First-principles data

CZr2 in R-3m, rhombohedral
functional: r²SCAN
interband ε_2 averaged over 800–2500 nm: 27

Tutton salt Tl2Mn(SO4)2·6H2O
functional: r2SCAN+U+rVV10
saturation magnetisation μ_0M_s: 0.17 T

CoIrSe6 in P-1, triclinic
functional: r²SCAN
shortest Co–Se distance: 2.34 Å
shortest Ir–Se distance: 2.47 Å

AgAlZn4 in F-43m, cubic
functional: r²SCAN
principal component of the electric field gradient at the silver site: 0.00 ×10²¹ V/m²
principal component of the electric field gradient at the zinc site: -3.41 ×10²¹ V/m²
zinc electric field gradient (EFG) asymmetry parameter: 0.00
modulus of the zinc nuclear quadrupole coupling e²Qq/h: 10.0 MHz
highest NQR transition frequency for Zn: 3.01 MHz
principal component of the electric field gradient at the aluminum site: 0.00 ×10²¹ V/m²